[GGA-PBEsol] LiVOS [P3m1]: formation enthalpy = -1.59 eV/atom
[r²SCAN+D3(BJ)] Mg₂GeSiO₆ [R3], -2.4% biaxial strain parallel to (0001): electron effective mass m* = 0.44 m_e
[SevenNet-0 (machine-learned potential)] TiReGe [P-62m]: frequency of the lowest Γ-point optical mode (negative values denote imaginary frequencies) = 62.95 1/cm
[GGA-PBEsol] ordered Sc₀.₅In₀.₅N [Pmn2₁], uniaxial strain ∥ [001]: +2.4%, transverse dimensions constant: hole conductivity effective mass (directional harmonic mean) = 1.044 m_e, ΔE vs. the undeformed cell = 4.568 meV/atom, uniaxial stress (tension positive) = 4.125 GPa
[HSEsol] cubic double perovskite MgSr2TeO6 [Fm-3m]: theoretical band gap E_g = 4.20 eV
[PET-OMAD-S+D3(BJ) (machine-learned potential)] Cd₄SSe₂Te [Pmm2]: frequency of the lowest Γ-point optical mode (negative values denote imaginary frequencies) = 26.65 1/cm
[r²SCAN0] zinc-blende CdS [F4̄3m]: theoretical minimum vertical band gap = 3.070 eV; vs experimental value: band gap 2.42 eV (sphalerite, 298 K)
[GGA-PBE] LuGaAl₂O₆ [R3]: frequency of the lowest Γ-point optical mode (negative values denote imaginary frequencies) = 141.7 1/cm, mean electronic dielectric constant ε_∞ = 3.940, n_avg (long-wavelength limit, mean over directions) = 1.985, refractive index difference n_e − n_o = -0.008